Formula	Space group	System	Theory	Remark	Result
IrPd2Sn4	R-3m	-	r2SCAN+SOC	doubtful: it includes the strain energy of another functional's geometry	energy of formation -0.34 eV/atom
La6BiSb3Te2	P-1, #2	barium at the lanthanum position (next to 1 Bi, 3 Sb and 2 Te), 1 of 18 replaced	r2SCAN+SOC	doubtful: it includes the strain energy of another functional's geometry	substitution energy 0.22 eV